Computed values

According to LDA, body-centered cubic K has an electronic density of states near the Fermi level (within about 0.2 eV) of 0.764 states/eV per atom and a ⟨vF⟩ of 8.240 10⁵ m/s. According to r2SCAN+D4, a neutral Ga vacancy (6-fold site) in InGa2AlO6 (Cm) (30-atom cell, from the pure elements) (remark: doubtful: it includes the strain energy of another functional's geometry) has an E_f of 9.78 eV. At the rSCAN level, cubic ZrN shows an electronic density of states near the Fermi level (within about 0.2 eV) of 0.327 states/eV per atom and a ⟨vF⟩ of 10.39 10⁵ m/s. According to PET-OMat-S (machine-learned potential), a Hf_Th center in ThCr2Si2 (I4/mmm) (substituted fraction x = 1/5) has a substitution energy E_sub of 0.84 eV.